PBEsol run on monoclinic PbB₂SeS₃ in C2 finished: calculated E_gap = 2.06 eV
LDA run on orthorhombic In₃PAs₂ in Imm2 finished: atomic volume = 26.4 Å³/atom